compound	system	theory	remark	infrared intensity gained (per cell, as that of one line of the same height) [km/mol]
(2×1) Si(001) with H termination everywhere else	gain peak (mostly the antisymmetric Ge-H stretch of GeH3 bonded to Ge) in the infrared difference spectrum (after less before, reacting groups only, field normal to the surface, 20 cm-1 line width) of the step Ge2H6(g) → GeH3* + GeH3* (at neighbouring atoms of two dimers in one row (bare Si and bare Ge)), 2.4 nm² cell	r2SCAN+rVV10	not checked against measurements; this method's intensities are noisy on Si and Ge, and weak ones by twofold or more; the product may have lower forms	24
low-cristobalite SiO₂(101) (single-silanol coverage: 4.9 nm⁻²)	gain peak (mostly the O-H stretch of hydrogen-bonded OH bonded to Si) in the infrared difference spectrum (after less before, reacting groups only, field normal to the surface, 20 cm-1 line width) of the step Hf-O-H* + SiH3(NiPr2) → Hf-O-SiH3* + HNiPr2 (earlier: HfCl4 binds at O-H and loses Cl as HCl, then H2O replaces the grafted group's Cl with OH, releasing HCl (three times)), 1.6 nm² cell	r2SCAN+rVV10	not checked against measurements; the product may have lower forms	250
Ge(100)-(2×1), with one OH and one H on each dimer, and every OH on the same side of the row	gain peak (mostly the N-C stretch of CH3 bonded to N; the lower in wavenumber of 2 such) in the infrared difference spectrum (after less before, reacting groups only, field normal to the surface, 20 cm-1 line width) of the step O-H* + Hf(NEtMe)4 → O-Hf(NEtMe)3* + HNEtMe, 1.3 nm² cell	r2SCAN+rVV10	not checked against measurements; this method's intensities are noisy on Si and Ge, and weak ones by twofold or more; the product may have lower forms	21
hydroxylated α-Al₂O₃(0001) slab bearing 15.3 bridging OH per square nanometer of surface	gain peak (mostly the O-H stretch of weakly hydrogen-bonded OH bonded to two Al) in the infrared difference spectrum (after less before, reacting groups only, field normal to the surface, 20 cm-1 line width) of the step O-H* + O-MoF5* → (O)2MoF4* + HF (earlier: MoF6 binds at O-H and loses F as HF), 1.4 nm² cell	r2SCAN+rVV10	not checked against measurements; the product may have lower forms	1.5